Simulation summary

| Formula | Space group | Case | Method | Remark | Mean density of states in a window of roughly ±0.4 eV centred on EF [states/eV per atom] |
|---|---|---|---|---|---|
| epsilon-tantalum(III) nitride | No. 189 | - | DFT-PBEsol | - | 0.106 |
| AlB2-type niobium diboride | No. 191 | neutral N(i), 24-atom supercell | BLYP | - | 0.326 |
| rock-salt niobium(IV) carbide | - | Cl(C), 6.25% Cl doping | DFT-PBEsol | - | 0.328 |
| ordered Al0.5Ga0.5As | No. 123 | Si(Al), substituted fraction x = 1/8 | PBE+D3(BJ) | - | 0.468 |
| ZrTi2SnTe8 | No. 10 | - | PBE+D3(BJ) | - | 0.512 |
| Ti2NbCN2 | No. 156 | neutral V(C), 24-atom supercell | WC | - | 0.435 |
| NbSSe | No. 164 | W(Nb), substituted fraction x = 1/8 | DFT-r2SCAN | doubtful | 0.589 |
| LaCuSb2 | No. 129 | - | DFT-r2SCAN | - | 0.270 |
| TiSnSe | No. 156 | Cl(Se), substituted fraction x = 1/9 | DFT-r2SCAN | - | 0.701 |
| ordered W0.5Mo0.5Te2 | - | In(Mo) in a sheet, substituted fraction x = 1/6 | DFT-PBE | - | 0.336 |
| HfTi4N5 | R-3m | neutral H interstitial, 40-atom cell | DFT-PBEsol | - | 0.370 |
| C54 titanium disilicide | - | Mo(Ti), substituted fraction x = 1/12 | DFT-PBEsol | - | 0.324 |
| ordered Sn0.5Ge0.5 | No. 119 | - | optB86b-vdW | - | 0.134 |
| ordered Ta0.875Nb0.125 | No. 229 | Ti(Ta) (next to 8 Ta), substituted fraction x = 1/28 | DFT-r2SCAN | - | 1.277 |
| LiBeIrCu | No. 216 | neutral Li(Be), 32-atom supercell | DFT-r2SCAN | - | 0.273 |
| 3R-Nb2CS2 | - | P(S), substituted fraction x = 1/14 | r2SCAN+D3(BJ) | - | 0.277 |